amorphous In-Ga-Zn-O (In:Ga:Zn = 1:3:6), O atom (bonded to 2 In, 1 Ga and 1 Zn at 2.04 to 2.24 Å), defect-free, quenched sample 6 by DFT (r2SCAN) (remark: such values missed their lab check; a learned potential made the glass) → C_Q (e²qQ/h) of ¹⁷O 2.53 MHz, asymmetry parameter η of the electric field gradient tensor 0.28
reaction NiCp2* → Ni(Cp)* + (Cp)* on Ni/Si-terminated NiSi(111) precovered with 5.2 Cl per nm², 1.54 nm² cell by rev-vdW-DF2 (remark: this method missed its lab check on clean surfaces' barriers; the layer rearranges into a higher form than its reference, and a lower one may exist; the search may have missed a lower arrangement of the layer; any barrier to entering the layer is left out; DFT didn't follow the whole path) → apparent activation energy relative to the gas-phase reactant 0.25 eV
bare Pt(111) slab, C atom (bonded to H and 2 C, and to Pt of the surface; one of 5 alike) of intact adsorbed aniline, coverage 0.94 per nm² by PBEsol ΔSCF on r²SCAN+rVV10 geometries (remark: its lab check passed, but had no case like this) → C 1s BE (vs. E$_{F}$, one-point calibration to experiment) 284.54 eV
amorphous In-Ga-Zn-O (In:Ga:Zn = 3:2:1), O atom (bonded to 3 In; to 4 In without the defect; 2.40 Å from the defect) at an O vacancy holding two H (charge +2; as one H on metal and a hydroxyl; the missing O was bonded to 2 In, 1 Ga and 1 Zn; nearest metals Zn at 1.8 Å, Ga at 1.9 Å, In at 2.8 Å, In at 2.8 Å and In at 3.2 Å) by DFT (r2SCAN) (remark: not checked against measurements; a learned potential made the glass; without the cell's charged background, about 0.2 eV higher per unit of positive charge; with the core hole its sign may differ) → O 1s binding energy shift without final-state effects, relative to the O average in the defect-free film 0.10 eV, initial-state oxygen 1s core-electron binding energy minus that of the same atom without the defect 0.34 eV
a single Mn adatom on bare wurtzite ZnO(10-10) by r²SCAN+rVV10 (remark: the adatom is metastable, as it's lower once it enters or rearranges the surface) → shortest distance to an O atom at the most stable adsorption site 2.03 Å, adsorption height at the most stable site, measured from the clean surface's topmost atom 1.44 Å, Bader charge at the preferred adsorption site 0.74 e, abs(m$_{s}$) of the adatom from Hirshfeld partitioning, lowest-energy adsorption site 4.86 μ_B
one adsorbed H atom on an Rh(100) substrate by transition-state theory on r²SCAN+rVV10 (remark: this method missed its lab check on barriers; the program warned about an electronic state; only a scale, as the barrier is under 3 kT) → single-path hopping rate in the most favorable direction at 25 °C 5.3e+12 s⁻¹, single-path hopping rate in the most favorable direction at 100 °C 6.1e+12 s⁻¹, single-path hopping rate in the most favorable direction at 250 °C 7.5e+12 s⁻¹, single-path hopping rate in the most favorable direction at 400 °C 8.7e+12 s⁻¹
zirconium(IV) silicate (ZrSiO$_{4}$) (I4$_{1}$/amd), point defect P$_{\mathrm{Si}}$, charge -2, spin 1/2, about C1 symmetry, nucleus: Zr with 8 O at 2.10 to 2.34 Å, 3.1 Å from the atom with the most spin by DD-PBE0 on HSE06 geometries (remark: this charge is never the stable one) → ⁹¹Zr quadrupole coupling constant C$_{Q}$ 33.5 MHz, local spin population from Voronoi analysis 0.031 electrons
AlOs (Pm$\bar{3}$m), isolated [111] wire in vacuum, 0.57 nm in diameter,, 10 atoms per repeat, as Al5Os5 by RPBE on rescaled r²SCAN geometries (remark: not checked against measurements; partly reconstructed from the ideal cut) → formation energy per atom relative to the parent bulk crystal at 0 K 1.409 eV/atom, excess energy per unit nominal surface area at 0 K 2.35 J/m²
Si$_{0.5}$Ge$_{0.5}$(100)-p(2×2) (clean, buckled dimers), recoil ejection of Ge from the surface, kick along the outward normal to the Ge atom, which has 3 Ge-Ge and 1 Ge-Si bonds to the surface and lies 1.50 Å below the highest atom, 1.22 nm² cell at 0 K, one trajectory after a recoil of 9.73 eV by r²SCAN molecular dynamics → sphere-integrated magnetic moment on the Ge after 10.19 fs 0.00 μ_B, sphere-integrated magnetic moment on the Ge after 21.73 fs 0.00 μ_B, sphere-integrated magnetic moment on the Ge after 34.34 fs 0.00 μ_B, sphere-integrated magnetic moment on the Ge after 45.49 fs 0.14 μ_B, sphere-integrated magnetic moment on the Ge after 59.56 fs 0.07 μ_B, sphere-integrated magnetic moment on the Ge after 74.88 fs 0.18 μ_B
H-transfer step from adsorbed CH$_{3}$C(CH$_{2}$)(CH$_{3}$)NH$_{2}$ to the W(110) surface, CH$_{3}$C(CH$_{2}$)(CH$_{3}$)NH$_{2}$* → CH$_{3}$C(CH)(CH$_{3}$)NH$_{2}$* + H* by harmonic transition-state theory on rev-vdW-DF2 (remark: this method missed its lab check on barriers) → log10 of the rate constant of the forward reaction in s⁻¹ at 200 °C 9.3, log10 of the rate constant of the forward reaction in s⁻¹ at 300 °C 10.0, log10 of the rate constant of the forward reaction in s⁻¹ at 400 °C 10.5, common logarithm of the rate constant of the back reaction in s⁻¹ per site, at 300 °C and unit coverages 2.5
c-BN:Ge (F-43m) with Ge_N on 3.12% of N sites, 2.7×10²¹ cm⁻³, periodic array of neutral dopants, at the undoped r2SCAN lattice, site symmetry 3m, no spin-orbit coupling by LAK on r²SCAN geometries (remark: not checked against measurements; another form is close in energy, and other methods may prefer it) → valence-band velocity renormalisation factor relative to the pristine band, unfolded, at one hole per dopant 0.83, spectral weight retained by the unfolded valence band at the level one hole per dopant would reach 68 %, fraction of valence-band states on Ge at the Fermi energy set by one hole per dopant 1.7 %, valence-band projection onto the replaced host atom prior to doping, at the Fermi level of one hole per dopant 2.6 %
dried amorphous SiO$_{2}$ surface with strained, exposed Si and a free OH density of 1.4 nm⁻², C atom (bonded to H and 2 C, and to Si of the surface) of intact adsorbed MgCp2, coverage 0.69 per nm² by PBEsol ΔSCF on r²SCAN+rVV10 geometries (remark: its lab check passed, but had no case like this; one small patch, and a learned potential made the glass; the surface is metastable, as it has a lower form; partly dissociated, with a bond stretched by over 18%; at best metastable, as a reacted form is lower) → C 1s binding energy (referenced to the vacuum level of the adsorbate-free surface, calibrated to one measured line) 290.79 eV
near-interfacial V_Ge center in a HfO$_{2}$-on-Ge(001) stack, 4.7 Å into the Ge from interface 1, the upper (001) face of Ge against HfO2, at a site bonded to 4 Ge by HISS (remark: one site in one model; the same calculation in HSE06 missed its lab check) → E(+1/0) − E$_{V}$, with E$_{V}$ of Ge 0.02 eV
V_O+H complex in a-InWO with In:W = 5:1, mean over sites by DFT (r2SCAN) (remark: a learned potential made the glass; not checked against measurements; only 6 of 12 sites gave a value) → reaction energy per H for filling the vacancy from H$_{2}$ gas (negative = favorable), charge state +2 when empty and +1 when filled, Fermi level at the CBM -0.34 eV
the aqueous cleavage of the Si-H bond of SiH2(OH)-H by water, 3 further explicit waters, in pure water, associative path by PBE0-D3(BJ)/SMD//B3LYP-D4 (remark: this method missed its lab check; in ωB97M-V/SMD it lies below a neighboring minimum, so is no barrier from that side) → relative Gibbs free energy of TS1 (Si-O bond forming and 2 H transfers, 25 °C, separated reactants set to zero) 84.2 kJ mol⁻¹
bare C54-phase TiSi$_{2}$(001), surface Ti atom (bonded to 8 Si, and to Cl and W of the adsorbate; level with the adsorbate-free surface's top heavy atom; one of 2 alike) beside intact adsorbed WCl5, coverage 0.64 per nm² by PBEsol ΔSCF on r²SCAN+rVV10 geometries (remark: its lab check passed, but had no case like this; the thin slab distorts; the surface is metastable, as it has a lower form; its calibration, in a metal, may not carry over; at best metastable, as a reacted form is lower) → Ti 2p3/2 BE (vs. E$_{F}$, one-point calibration to experiment) 453.98 eV